| formula | space group | system | method | remark | result |
|---|---|---|---|---|---|
| β-Si3N4(0001) with 6.0 NH2 and 6.0 NH per nm² | - | band of the antisymmetric deformation of CH3 bonded to N (8 modes per cell) at the reacting site before the step N-Hf(NH2)(NMe2)2* + NH3 → N-Hf(NH2)2(NMe2)* + HNMe2 (earlier: Hf(NMe2)4 binds at N-H and loses NMe2 as HNMe2, then NH3 replaces the grafted group's NMe2 with NH2, releasing HNMe2), 1.5 nm² cell | r2SCAN+rVV10 | not checked against measurements | IR intensity per cell from the dynamic dipole normal to the surface 9.2 km/mol |
| HF-treated Si(110) (starting termination of one H per top Si, uptake of 0.8 HF per nm²) | - | recoil ejection of F from the surface, 1.25 nm² slab at 0 K, outermost F with 1 bond to substrate Si, launched at 7.243 eV along the outward normal, single run | r2SCAN molecular dynamics | - | normal kinetic energy of the F atom at 6.53 fs 5.70 eV; normal kinetic energy of the F atom at 14.21 fs 3.82 eV; normal kinetic energy of the F atom at 23.13 fs 2.48 eV; normal kinetic energy of the F atom at 33.63 fs 1.70 eV; normal kinetic energy of the F atom at 45.63 fs 1.26 eV; normal kinetic energy of the F atom at 60.63 fs 1.00 eV |
| GaSe monolayer, free-standing, with one top-side Se point vacancy and one Zr atom | - | adsorbed from above, 63-atom sheet supercell | HSE06+rVV10 on r2SCAN+rVV10 geometries | - | HOMO energy relative to the vacuum level on the atom's side -5.37 eV; E_LUMO − E_vac (atom side) -3.69 eV |
| gas-phase ligand exchange via proton transfer VCl4 + CH3CH(CH3)OH → V(CH3CH(CH3)O)Cl3 + HCl | - | - | PW6B95-D3(BJ)//ωB97X-D3(BJ) | the same calculation in ωB97M-V missed its lab check on transition metals' reaction enthalpies | enthalpy of reaction at 298 K -25.2 kJ mol⁻¹ |
| in-plane diffusion of H in the Σ3 (112)/[1-10] symmetric tilt GB of BCC Mo | - | - | GGA-PBEsol | the same calculation in r2SCAN missed its lab check | Ea along [1-10], with any defect formation energy included 0.48 eV; Ea along [11-1], with any defect formation energy included 0.54 eV; activation energy in the easiest direction minus the bulk value 0.32 eV; lowest grain-boundary diffusion activation energy relative to bulk, including the segregation energy -0.26 eV |
| bare Pt(111) surface | - | ordered monolayer of the phosphonic acid C2H7O3P (R-PO(OH)2 → RPO3H* + ½ H2, R = ethyl), 5 molecules/nm², 1 per cell | rev-vdW-DF2 | this kind of calculation missed its lab check; such changes were mostly too negative; includes a rearrangement of the surface | Φ_coated − Φ_uncoated -2.38 eV |
| m-HfO2(-111), bare before treatment, with S on O sites at 5.3 nm⁻² | - | recoil ejection of HfS3 from the surface, single trajectory, E_recoil = 17.5 eV, HfS3 with its bridging ligands kicked collectively along the outward normal, 3 Hf–O + 5 S–Hf bonds to the surface, Hf depth 1.44 Å below the top atom, cell area 1.31 nm², 0 K, leaving fragment = kicked atoms + ligands still attached − any lost | r2SCAN molecular dynamics | - | peak binding force on the escaping fragment 8.76 eV/Å; rise of the departing fragment at the maximum attractive force 0.69 angstrom |
| α-cristobalite SiO2(101) surface with 4.9 single silanol groups per nm² | - | O atom (in C12H21O5Ti; bonded to O and C; one of 2 alike) of the adsorbed product of the step O-Ti(C5Me5)(OMe)2* + O3 → O-Ti(OMe)2(C5Me5O3)* (earlier: Ti(C5Me5)(OMe)3 binds at O-H and loses OMe as MeOH), θ = 0.61 nm⁻² | PBEsol ΔSCF on r2SCAN+rVV10 geometries | not checked against measurements; the product may have lower forms; less sure, as electrons probably drifted into a level that the hole pulls down | O 1s core-level shift with respect to O bound to another O in gaseous O3 -2.94 eV |
| ZnO (zinc(II) oxide) | No. 186 | wurtzite phase, tensile loading in the [2-1-10] direction under 4 GPa constant confining pressure, remaining stresses relaxed, stress and strain measured from the hydrostatically compressed state | RPBE | not checked against measurements | ideal tensile strength (first maximum of the true stress) 14.9 GPa; engineering strain at the peak of the tensile stress–strain curve 18.8 % |
| MgO | Fm-3m | Pt on Mg's site, charge 0, spin 1, about Oh symmetry, nucleus: Mg with 6 O at 2.02 to 2.11 Å, 4.25 Å from the atom with the most spin, mean of 6 alike | HSE | the isotropic part lacks core polarization | ²⁵Mg principal hyperfine coupling constant of smallest magnitude -2.03 MHz; principal value of A(²⁵Mg) with the second-largest magnitude -2.03 MHz; principal value of A(²⁵Mg) with the greatest magnitude -2.80 MHz |
| gaseous Ga(SMe)3 | - | name: tris(methanethiolato)gallium | binary-encounter-Bethe (BEB) theory on G0W0 levels//ωB97X-D3(BJ) | not checked against measurements | Maxwellian-averaged ionization rate coefficient at an electron temperature of 2 eV 1e-15 m³/s; Maxwellian-averaged ionization rate coefficient at an electron temperature of 3 eV 7.2e-15 m³/s; Maxwellian-averaged ionization rate coefficient at an electron temperature of 5 eV 4.2e-14 m³/s; Maxwellian-averaged ionization rate coefficient at an electron temperature of 10 eV 1.9e-13 m³/s |
| gaseous Ta(NtBu)(NH2)3 | - | name: triamido(tert-butylimido)tantalum | binary-encounter-Bethe (BEB) theory on G0W0 levels//ωB97X-D3(BJ) | not checked against measurements | maximum total electron-impact ionization cross section 28.8 Å²; electron energy at the ionization cross section maximum 72 eV |
| V2AlC (vanadium aluminum carbide) | No. 194 | calcium diffusing by the vacancy mechanism, substitutional on the Al site, paired with V_Al | r²SCAN | this method missed its lab check; an upper bound; diffusion in real samples may be far faster | diffusion activation energy at the equilibrium vacancy concentration, bulk Al reference 3.59 eV |
| cubic Y2O3 | Ia-3 | Zr on Y's site, on the Y site with 6 O neighbours at a mean 2.28 Å, net spin 0 μB at charge +1 and 1 μB at charge 0, in a metastable form at charge +1 | HSE | the host also self-traps holes; such values missed their lab check | PL FWHM (0 K, hole capture, initial charge 0) 0.57 eV |
| gas-phase formation of MoO(HCOO)Cl2 and HCl from MoOCl3 and HCOOH by protonolysis | - | - | transition-state theory with Eckart tunneling on PW6B95-D3(BJ)//ωB97X-D3(BJ) | the same calculation in ωB97M-V missed its lab check on rates; overstated, as the saddle lies below the reactants | log10 k_HPL at 100 °C (k in cm³/molecule/s) -15.6; log10 k_HPL at 200 °C (k in cm³/molecule/s) -15.5; log10 k_HPL at 300 °C (k in cm³/molecule/s) -15.4; log10 k_HPL at 400 °C (k in cm³/molecule/s) -15.3 |
| zinc-blende phase of AlN in which silicon substitutes for 4.17% of the cations and carbon for 4.17% of the anions | - | zero external stress, random alloy modelled by one Al46Si2C2N46 SQS | DFT-LDA | the same calculation in HSE06 missed its lab check | theoretical E_gap (counting any defect levels) 2.5 eV |